DFT results

DFT (LDA) predicts that Au1 Cu1 Mg2 (P4/mmm) has a calculated band gap of 0.0 eV.
hybrid DFT (HSE06) gives Ga4 La1 (I4/mmm) a formation energy of -0.6 eV per atom.
PET-OMAD-S (machine-learned potential) gives C1 N3 Nb3 Ti1 (P4mm) a shear modulus (Hill average) of 140.3 GPa, a Young's modulus (Hill average) of 360.4 GPa, an elastic constant C11 of 455.8 GPa, an elastic constant C12 of 243.1 GPa, an elastic constant C13 of 153.7 GPa and an elastic constant C33 of 491.7 GPa.
DFT (PBEsol) predicts that Ag3 Al2 Ga1 Se6 (C2) has an electron effective mass of 0.07 electron masses.
hybrid DFT (HSE06) predicts that Cu3 Rh2 (C2/m) has a volume of 13 Å³ per atom.
mBEEF gives Au2 Mg1 Ta1 (P4/mmm) a volume of 17 Å³ per atom.
mTASK predicts that Al1 As1 Ga3 N3 (P3m1) has a density of states within about 0.2 eV of the Fermi level of 0.072 states/eV per atom.
DFT (PBEsol) predicts that SrCuTeF (P4/nmm) (+2.4% uniaxial strain along [100]) (remark: doubtful) has a static dielectric constant of 14.
PET-OMAD-S (machine-learned potential) gives Al3 N1 P2 (P63mc) a bulk modulus of 99 GPa.
DFT (PBEsol) gives Ba4 O8 Sr2 Zr1 (I4/mmm) a longitudinal speed of sound in a polycrystal of 5.155 km/s, a transverse speed of sound in a polycrystal of 2.872 km/s and an elastic Debye temperature of 355.0 K.
DFT (PBEsol) predicts that Si8 Ta1 W3 (Pmmm) has an elastic Debye temperature of 587.4 K.
hybrid DFT (HSE06) predicts that aluminium arsenide (AlAs) (P42/mnm) (uniaxial strain ∥ [110]: -3.6%, transverse dimensions constant) has a calculated band gap of 1.9 eV. As measured, unstrained AlAs (F-43m) has a band gap of 2.15 eV (300 K).
hybrid DFT (HSE06) predicts that Cu2 S3 Si1 (Imm2) (remark: doubtful: it includes the strain energy of another functional's geometry) has a formation energy of -0.6 eV per atom.
PET-OMAD-S (machine-learned potential) gives Y2CuAgC (P4/mmm) a volume of 18 Å³ per atom.
optB88-vdW predicts that Pt2 S3 Se3 V1 (P3m1) has a density of states within about 0.2 eV of the Fermi level of 0.322 states/eV per atom, a spin polarisation near the Fermi level of 68.94 % and a largest spin moment on one atom of 1.339 μB.
vdW-DF3-opt1 predicts that As1 Pd1 Rh1 (F-43m) has a bulk modulus of 179 GPa.